Computed values

crystal	symmetry	system	functional	result	expt.
AuHgSn8	C222	+1.6% uniaxial strain along [100]	vdW-DF2	volume 32 Å³ per atom	-
B-phase vanadium dioxide	-	(100) in-plane biaxial strain of +2%	MACE-MPA-0 (machine-learned potential)	energy relative to the unstrained cell 6.020 meV/atom; mean in-plane stress, positive in tension 3.927 GPa	-
Hf2ZrS6	R-3, rhombohedral	-	PBE+D3(BJ)	computed band gap 0.8 eV	-
orthorhombic BTO	-	at 6 gigapascals	GGA-PBE	longest distance from O to its first shell of neighbours 1.990 Å; change in volume -5.317 %	-
PbCdI4	P3m1	-	PBE+D3(BJ)	energy of formation -0.9 eV per atom	-
platinum digermanide	Pnnm, orthorhombic	(100) in-plane biaxial strain of -1%	GGA-PBE	density of states within about 0.2 eV of the Fermi level 0.347 states/eV per atom; energy relative to the unstrained cell 1.806 meV/atom; mean in-plane stress, positive in tension -1.621 GPa	-
Cd3HgTe4	Pm	-3% uniaxial strain along [010]	HSE06@PBE	computed band gap 0.8 eV	Cd0.75Hg0.25Te (alloy, F-43m): optical gap 1.03 eV (film, electrodeposited, annealed at 300 C, optical absorption)
ordered Si0.5Ge0.5	P63/mmc, hexagonal	-	GGA-PBEsol	volume 18 Å³ per atom	-